Within r2SCAN, a Ga atom occupying a Si lattice site (Ga_Si) in Zr3SiO8 in P-43m, cubic (on 1 of 4 sublattice sites) is found to have a calculated width of the largest electronic gap close to EF of 4.509 eV and a calculated E_LUMO − E_HOMO of 0.000 eV.
Within HSE06, a Cd atom occupying an In lattice site (Cd_In) in a sheet of ordered In0.5Ga0.5O (with 11.1% cadmium) (remark: doubtful: differences from other cells or methods may come from unequal k-meshes, smearings or other settings) is found to have a calculated width of the largest electronic gap close to EF of 0.974 eV, a total spin moment ms of the cell of 1 Bohr magnetons and a largest local magnetic moment (spin contribution) of 0.132 Bohr magnetons.
InGaO3 in R-3 was studied in HSE06+D4, where its calculated width of the largest electronic gap close to EF equals 3.053 eV and its calculated E_LUMO − E_HOMO equals 3.053 eV. In the lab, InGaO3 (β-Ga2O3 type, C2/m) shows a band gap of 3.3 eV (approximate).
A Cl atom occupying a S lattice site (Cl_S) (site 3 of 3) in LaKSiS4 in P2_1/m, monoclinic (with 6.25% chlorine) was studied in r2SCAN, where its calculated width of the largest electronic gap close to EF equals 3.112 eV and its calculated E_LUMO − E_HOMO equals 0.000 eV.